Compound & Space group & Case & Functional & Remark & Result \\
\hline
In$_{2}$SeS & - & freestanding sheet & HSE06@PBE & doubtful & CBM depth below vacuum 4.1 eV \\
trigonal CoNiPtCu$_{3}$ & P3m1, trigonal & 2/2 SL & PBEsol & doubtful & average DOS within approximately ±0.4 eV of the Fermi level 0.802 states/eV per atom; spin polarization ratio near the Fermi energy -47.71 % \\
ZrSnS2Te2 & P3m1 & - & PBE+D3(BJ) & - & calculated E$_{g}$ 0.0 eV \\
Bi2S3 & - & sheet, two layers, parallel, S over Bi & PET-OMat-S+D3(BJ) (machine-learned potential) & - & adhesion energy between the two layers 0.304 J/m² \\
MoWGe2Si2 & Amm2 & 1 + 1 superlattice & PET-OMat-S (machine-learned potential) & - & average volume per atom 14 Å³ per atom \\
MnFeNi2Ge2 & P-6m2 & 2 + 2 superlattice & r2SCAN & - & net spin moment 1.1 μB per atom \\
tetragonal BaSrTaSnO$_{6}$ & P4mm, tetragonal & 1/1 SL & MACE-MPA-0 (machine-learned potential) & - & largest normal-mode wavenumber at the simulation cell's Brillouin-zone center 562.0 1/cm \\
NiBr2 & - & sheet, two layers, turned 180°, Br over a deeper Br & LDA & - & maximum spin magnetic moment on a single atom 1.338 μB \\
monoclinic CoPtAl$_{2}$ & P2$_{1}$, monoclinic & - & LAK & - & calculated E$_{g}$ 0.0 eV \\
monoclinic Fe$_{2}$CuPtNi$_{4}$ & P2/m, monoclinic & 2/2 SL & PBE & - & ρ 10.44 g/cc; average nearest-neighbor distance 2.519 Å; unit cell dimension a 4.417 Å; b-axis length 2.602 Å; cell length c 16.84 Å; conventional unit-cell parameter β 95.78 deg \\
CdMgZn2S4 & P3m1 & - & PET-OMat-S+D3(BJ) (machine-learned potential) & - & enthalpy of formation -1.0 eV/atom \\
ZrAsBr & - & sheet, two layers, turned 180°, As over As & HSE06@PBE & - & calculated minimum vertical band gap 1.651 eV \\
monoclinic NbSSe & Cm, monoclinic & - & r2SCAN & doubtful & average DOS within approximately ±0.4 eV of the Fermi level 0.596 states/eV per atom \\
NiClBr & - & sheet, two layers, turned 180°, Cl over Br & LDA & doubtful & CBM depth below vacuum 5.3 eV \\
rhombohedral SnGe$_{3}$Te$_{2}$Se$_{2}$ & R3m, rhombohedral & 2/2 SL & PET-OMat-S (machine-learned potential) & - & average volume per atom 27 Å³ per atom \\
MoSSe & - & freestanding sheet, 2L, θ = 0°, S-over-hollow registry & HSEsol & doubtful & IP 4.9 eV \\